{"compound": "Al2In3PSb4", "space_group": "R3m", "system": "+3% biaxial strain in the (0001) plane", "method": "DFT-HSE06", "calculated band gap [eV]": 0.23}
{"compound": "In2S2Te", "space_group": "R3m", "method": "DFT (LDA)", "calculated band gap [eV]": 0.00}